DFT results

Calculations on V substituting for Zn in wurtzite-stannite Cu2ZnGeS4 [Pmn21] (1 in 4) with GGA-PBEsol yield a ΔE<sub>sub</sub> of 1.00 eV.